Computed values

Formula & Case & Theory & Remark & Result \\
\hline
gas-phase dissociative ionization e⁻ + ZrCp2Cl → ZrCpCl⁺ + Cp + 2 e⁻ & - & PBE0-D3(BJ)//ωB97X-D3(BJ) & not checked against measurements & 0 K thermochemical limit for the reaction 10.72 eV \\
hydrogenated amorphous silicon nitride (SiN:H) with 20% H (modelled as Si44N62H26) & one Ne atom, at one cell's bottleneck, in a ring of 6 Si and 6 N atoms, centred 1.18 Å from the nearest atom of the undisturbed glass, closest contact Ne to H 1.85 Å & rev-vdW-DF2 on r²SCAN+rVV10 geometries & not checked against measurements; the glass is a bond-switching model & gas permeation barrier, taken as the maximum insertion energy along the easiest path through the glass with respect to the free gas 2.02 eV; diffusion activation energy E$_{D}$ (maximum along the most favourable pathway through the glass, measured from the most stable site) 2.14 eV \\